Simulation summary

amorphous Al2O3 with 7.2 OH per nm², reaction C6H13S* + H2 → HexSH + H* at a full inhibitor layer of hexanethiol (bound by HexSH + OH* → C6H13S* + H2O; 4.5 per nm²), 1.11 nm² cell, gas at 10 Pa by transition-state theory on ωB97M-V//r²SCAN+rVV10 (remark: r2SCAN+rVV10 missed its lab check on layers' densities and losses; an upper limit; one patch of a glass that a learned potential made; the slab has a lower form) => log10 of the reaction probability at 250 °C -20.8
bare W(110), reaction SiH3(nBu) → SiH2(nBu)* + H* (SiH3(nBu) = butylsilane), 1.13 nm² cell, gas at 10 Pa by transition-state theory on r²SCAN+rVV10 (remark: this method missed its lab check on sticking probabilities; an upper limit; no saddle was found) => log10 of the reaction probability at 250 °C 0.0
hydroxylated m-ZrO₂(-111) slab carrying 4.5 bridging OH per nm², reaction O-H* + Ru(EtCp)2 → O-Ru(EtCp)* + EtCpH (Ru(EtCp)2 = bis(ethylcyclopentadienyl)ruthenium) at a full inhibitor layer of acetylacetone (enol) (bound by Hacac + OH* → C5H7O2* + H2O; 3.0 per nm²), less one molecule per cell,, 1.33 nm² periodic slab, gas held at 10 Pa by transition-state theory on r²SCAN+rVV10 (remark: not checked against measurements; no saddle was found; the products lie above the transition state; the reference layer relaxed to a lower form; with estimated vibrations) => log10 of the reaction probability at 250 °C -17.7
TiN (100), bare, reaction [C4H9O3P]H* + HfCl4 → [C4H9O3P]HfCl3* + HCl at a full inhibitor layer of butylphosphonic acid (bound by BuPO3H2 → PC4H10O3* + ½ H2; 5.6 per nm²), 1.78 nm² periodic slab, gas held at 10 Pa by transition-state theory on r²SCAN+rVV10 (remark: not checked against measurements; from a constrained structure, not a true saddle; with estimated vibrations) => log10 of the reaction probability at 250 °C -50.3
amorphous TiO2 with 4.1 OH per nm², reaction [C2H5O]* + HfCl4 → Cl* + [C2H5O]HfCl3 at a full inhibitor layer of ethanol (bound by EtOH + OH* → C2H5O* + H2O; 4.1 per nm²), 1.46 nm² cell, gas at 10 Pa by transition-state theory on rev-vdW-DF2//r²SCAN+rVV10 (remark: not checked against measurements; a higher saddle may lie on the way; no saddle was found; one patch of a glass that a learned potential made; the products lie above the transition state; with estimated vibrations) => log10 of the reaction probability at 250 °C 0.0
clean molybdenum (110) surface, reaction Mo(PhEt)2 → C16H19Mo* + H* (by C-H scission; Mo(PhEt)2 = bis(ethylbenzene)molybdenum) at a full inhibitor layer of butanethiol (bound by BuSH → C4H9S* + ½ H2; 5.9 per nm²), 1.54 nm² periodic slab, gas held at 10 Pa by transition-state theory on r²SCAN+rVV10 (remark: not checked against measurements; a structure isn't fully relaxed; from a constrained structure, not a true saddle; the inhibitors move aside, over an unknown barrier; with estimated vibrations) => log10 of the reaction probability at 250 °C -44.4
gas-phase abstraction Ir(MeCp)(cod) + OH → Ir(cyclo[CH2CH2CHCHCH2CHCHCH])(MeCp) + H2O, cod: 1,5-cyclooctadiene by transition-state theory with Eckart tunneling on ωB97M-V//ωB97X-D3(BJ) (remark: not checked against measurements; overstated, as the saddle lies below the reactants) => log10 of the ratio of reaction rate to collision rate at 100 °C in the high-pressure limit -1.9, log10 of the ratio of reaction rate to collision rate at 200 °C in the high-pressure limit -2.4, log10 of the ratio of reaction rate to collision rate at 300 °C in the high-pressure limit -2.7, log10 of the ratio of reaction rate to collision rate at 400 °C in the high-pressure limit -3.0
the gas-phase reaction Hf(N(CH3)2)3Cp + cyclo[NHSiH2NHSiH2] → Hf(cyclo[NSiH2NHSiH2])(N(CH3)2)3 + CpH, second reactant: a molecular model of a silazane ring of two Si; surface modeled: silicon nitride by transition-state theory with Eckart tunneling on ωB97M-V//ωB97X-D3(BJ) (remark: not checked against measurements; a structure keeps a stray imaginary mode) => log10 of the ratio of reaction rate to collision rate at 100 °C in the high-pressure limit -20.6, log10 of the ratio of reaction rate to collision rate at 200 °C in the high-pressure limit -17.7, log10 of the ratio of reaction rate to collision rate at 300 °C in the high-pressure limit -15.8, log10 of the ratio of reaction rate to collision rate at 400 °C in the high-pressure limit -14.4
gas-phase abstraction Rh(acac)(cod) + OH → Rh(CH3C(O)CHC(CH2)O)(cod) + H2O, acac: acetylacetonate, cod: 1,5-cyclooctadiene by transition-state theory with Eckart tunneling on ωB97M-V//ωB97X-D3(BJ) (remark: not checked against measurements; part of the path wasn't followed, so the barrier may be higher; overstated, as the saddle lies below the reactants) => log10 of the ratio of reaction rate to collision rate at 100 °C in the high-pressure limit -3.1, log10 of the ratio of reaction rate to collision rate at 200 °C in the high-pressure limit -3.5, log10 of the ratio of reaction rate to collision rate at 300 °C in the high-pressure limit -3.7, log10 of the ratio of reaction rate to collision rate at 400 °C in the high-pressure limit -3.8
reaction of Zn(C₂H₅)₂ with SiH₂Cl₂ to form Zn(SiHCl₂)(C₂H₅) and C₂H₆ in the gas phase by transition-state theory with Eckart tunneling on ωB97M-V//ωB97X-D3(BJ) (remark: not checked against measurements) => log10 of the ratio of reaction rate to collision rate at 100 °C in the high-pressure limit -26.2, log10 of the ratio of reaction rate to collision rate at 200 °C in the high-pressure limit -22.0, log10 of the ratio of reaction rate to collision rate at 300 °C in the high-pressure limit -19.2, log10 of the ratio of reaction rate to collision rate at 400 °C in the high-pressure limit -17.2
the gas-phase abstraction TiCl4 + H → TiCl3 + HCl by transition-state theory with Eckart tunneling on ωB97M-V//ωB97X-D3(BJ) (remark: not checked against measurements) => log10 of the ratio of reaction rate to collision rate at 100 °C in the high-pressure limit -5.3, log10 of the ratio of reaction rate to collision rate at 200 °C in the high-pressure limit -4.5, log10 of the ratio of reaction rate to collision rate at 300 °C in the high-pressure limit -3.9, log10 of the ratio of reaction rate to collision rate at 400 °C in the high-pressure limit -3.5
gas-phase oxidative addition Ir(C2H4)Cp + H2O → IrH(C2H4)Cp(OH) by transition-state theory with Eckart tunneling on ωB97M-V//ωB97X-D3(BJ) (remark: this method missed its lab check on rates; may be far slower at low pressure) => log10 of the ratio of reaction rate to collision rate at 100 °C in the high-pressure limit -5.8, log10 of the ratio of reaction rate to collision rate at 200 °C in the high-pressure limit -5.6, log10 of the ratio of reaction rate to collision rate at 300 °C in the high-pressure limit -5.4, log10 of the ratio of reaction rate to collision rate at 400 °C in the high-pressure limit -5.3
gas-phase oxidative addition Ir(Me-amd)(CO)2 + H2 → IrH2(Me-amd)(CO)2, Me-amd: N,N'-dimethylacetamidinate by transition-state theory with Eckart tunneling on ωB97M-V//ωB97X-D3(BJ) (remark: this method missed its lab check on rates; may be far slower at low pressure) => log10 of the ratio of reaction rate to collision rate at 100 °C in the high-pressure limit -14.1, log10 of the ratio of reaction rate to collision rate at 200 °C in the high-pressure limit -11.8, log10 of the ratio of reaction rate to collision rate at 300 °C in the high-pressure limit -10.4, log10 of the ratio of reaction rate to collision rate at 400 °C in the high-pressure limit -9.3
bare WC(0001), ending in W, reaction HfCl4 → HfCl3* + Cl*, 0.88 nm² periodic slab, gas held at 10 Pa by transition-state theory on optB88-vdW//r²SCAN+rVV10 (remark: r2SCAN+rVV10 missed its lab check on sticking probabilities; a higher saddle may lie on the way; a lower, reacted state exists; an upper limit; no saddle was found) => log10 of the reaction probability at 250 °C 0.0
hydroxylated wurtzite ZnO(0001), with 5.6 bridging OH per nm², reaction OH* + aniline → NHPh* + H2O, 1.08 nm² cell, gas at 10 Pa by transition-state theory on HSE06-D3(BJ)//r²SCAN+rVV10 (remark: r2SCAN+rVV10 missed its lab check on sticking probabilities; no saddle was found; the polar slab has an unscreened field) => log10 of the reaction probability at 250 °C 0.0
gas-phase ligand exchange between Ir(acac)(CO)₂ and BCl₃ forming IrCl(CO)₂ and BCl₂OC(CH₃)(CHC(CH₃)(O)), acac: acetylacetonate by transition-state theory with Eckart tunneling on ωB97M-V//ωB97X-D3(BJ) (remark: not checked against measurements; overstated, as the saddle lies below the reactants) => log10 of the ratio of reaction rate to collision rate at 100 °C in the high-pressure limit -4.6, log10 of the ratio of reaction rate to collision rate at 200 °C in the high-pressure limit -4.8, log10 of the ratio of reaction rate to collision rate at 300 °C in the high-pressure limit -5.0, log10 of the ratio of reaction rate to collision rate at 400 °C in the high-pressure limit -5.1